DFT results

At the DFT (r2SCAN) level, chalcopyrite zinc germanium phosphide shows a slope of the CB edge energy vs. temperature at T = 300 K in a fixed cell of -0.24 meV/K, a zero-point renormalization of the conduction band minimum at fixed lattice parameters of -47 meV and a phonon-induced CBM shift at T = 300 K in a fixed cell of -93 meV.
According to DFT (r2SCAN), rhombohedral Al$_{4}$B$_{6}$O$_{15}$ in R3 has a slope of the CB edge energy vs. temperature at T = 300 K in a fixed cell of -0.29 meV/K, a zero-point renormalization of the conduction band minimum at fixed lattice parameters of -366 meV and a phonon-induced CBM shift at T = 300 K in a fixed cell of -402 meV.
At the DFT (r2SCAN) level, hexagonal Ba$_{3}$(BO$_{3}$)As in P6$_{3}$/mmc shows a slope of the CB edge energy vs. temperature at T = 300 K in a fixed cell of -0.18 meV/K, a zero-point renormalization of the conduction band minimum at fixed lattice parameters of -82 meV and a phonon-induced CBM shift at T = 300 K in a fixed cell of -112 meV.
At the DFT (r2SCAN) level, triclinic Fe$_{3}$Al$_{2}$Si$_{3}$ in P-1 shows a slope of the CB edge energy vs. temperature at T = 300 K in a fixed cell of -0.16 meV/K, a zero-point renormalization of the conduction band minimum at fixed lattice parameters of -48 meV and a phonon-induced CBM shift at T = 300 K in a fixed cell of -74 meV.
According to DFT (r2SCAN), ferroelectric LiTaO3 in R3c has a slope of the CB edge energy vs. temperature at T = 300 K in a fixed cell of -0.31 meV/K, a zero-point renormalization of the conduction band minimum at fixed lattice parameters of -262 meV and a phonon-induced CBM shift at T = 300 K in a fixed cell of -312 meV.
According to DFT (r2SCAN), cubic ordered InAs$_{0.75}$P$_{0.25}$ in P-43m has a slope of the VB edge energy vs. temperature at T = 300 K in a fixed cell of 0.12 meV/K, a VBM ZPR (fixed lattice) of 17 meV and a valence band edge shift at 300 K (fixed lattice) of 45 meV.
According to DFT (r2SCAN), ZnO2 in Pa-3 has a slope of the VB edge energy vs. temperature at T = 300 K in a fixed cell of 0.17 meV/K, a VBM ZPR (fixed lattice) of 168 meV and a valence band edge shift at 300 K (fixed lattice) of 187 meV.
At the DFT (r2SCAN) level, HgP2 in R3m shows a slope of the VB edge energy vs. temperature at T = 300 K in a fixed cell of 0.49 meV/K, a VBM ZPR (fixed lattice) of 18 meV and a valence band edge shift at 300 K (fixed lattice) of 151 meV.
At the DFT (r2SCAN) level, cubic magnesium orthogermanate in Fd-3m shows a slope of the CB edge energy vs. temperature at T = 300 K in a fixed cell of -0.23 meV/K, a zero-point renormalization of the conduction band minimum at fixed lattice parameters of -202 meV and a phonon-induced CBM shift at T = 300 K in a fixed cell of -233 meV.
At the DFT (r2SCAN) level, stannite-type silver zinc tin sulfide shows a slope of the CB edge energy vs. temperature at T = 300 K in a fixed cell of -0.04 meV/K, a zero-point renormalization of the conduction band minimum at fixed lattice parameters of -33 meV and a phonon-induced CBM shift at T = 300 K in a fixed cell of -31 meV.
At the DFT (r2SCAN) level, monoclinic ordered CuGaTe$_{0.5}$S$_{1.5}$ in C2 shows a slope of the VB edge energy vs. temperature at T = 300 K in a fixed cell of -0.01 meV/K, a VBM ZPR (fixed lattice) of 14 meV and a valence band edge shift at 300 K (fixed lattice) of 8 meV.
According to DFT (r2SCAN), chalcopyrite silver indium selenide in I-42d has a slope of the VB edge energy vs. temperature at T = 300 K in a fixed cell of -0.13 meV/K, a VBM ZPR (fixed lattice) of 13 meV and a valence band edge shift at 300 K (fixed lattice) of -29 meV.